First-principles data

When Pca2₁ ZrO2 with 6.25% La on cation sites, compensated by vacancies on 1.56% of O sites (uniform switching through the tetragonal structure, (001) film, ε_biax = -3%, one quasirandom Zr30La2O63 cell) is calculated with r²SCAN+rVV10 (remark: not checked against measurements; the tetragonal structure is distorted; the reversed state isn't stable), the barrier to the t-phase is 48.1 meV per formula unit.

We ran r²SCAN+rVV10 on Pca2₁ Hf0.75Zr0.25O2 with 12.5% Ga on cation sites, compensated by vacancies on 3.12% of O sites (stress-free, single Hf21Zr7Ga4O62 special quasirandom structure, collective polarization reversal through the nonpolar tetragonal intermediate) (remark: not checked against measurements; the tetragonal structure is distorted; the reversed state isn't stable) and found that its barrier to the t-phase is 21.0 meV per formula unit.

When polar orthorhombic (Pca21) ZrO2 with Ba on 6.25% of the cation sites and compensating vacancies on 3.12% of the O sites ((001) film at 0% biaxial strain, one quasi-random Zr30Ba2O62 cell, uniform polarization reversal through the tetragonal structure) is calculated with r²SCAN+rVV10 (remark: not checked against measurements; the tetragonal structure is distorted; the reversed state isn't stable), the barrier to the t-phase is 39.9 meV per formula unit.

We ran r²SCAN+rVV10 on Pca2₁ HfO2 with 18.8% Eu on cation sites, compensated by vacancies on 4.69% of O sites (stress-free, single Hf26Eu6O61 special quasirandom structure, collective polarization reversal through the nonpolar tetragonal intermediate) (remark: not checked against measurements; the polar phase is strongly distorted; a more distorted form of the stress-free polar phase is lower; the tetragonal structure is distorted; the reversed state isn't stable) and found that its barrier to the t-phase is 5.6 meV per formula unit.

When Pca2₁ ZrO2 with 12.5% Y on cation sites, compensated by vacancies on 3.12% of O sites (uniform switching through the tetragonal structure, (001) film, ε_biax = -2%, one quasirandom Zr28Y4O62 cell) is calculated with r²SCAN+rVV10 (remark: not checked against measurements; a more distorted form of the stress-free polar phase is lower; the reversed state isn't stable), the barrier to the t-phase is 1.6 meV per formula unit.

When polar orthorhombic (Pca21) ZrO2 with Gd on 12.5% of the cation sites and compensating vacancies on 3.12% of the O sites ((111) film at 0% biaxial strain, one quasi-random Zr28Gd4O62 cell, uniform polarization reversal through the tetragonal structure) is calculated with r²SCAN+rVV10 (remark: not checked against measurements; a more distorted form of the stress-free polar phase is lower; the reversed state isn't stable), the barrier to the t-phase is 5.4 meV per formula unit.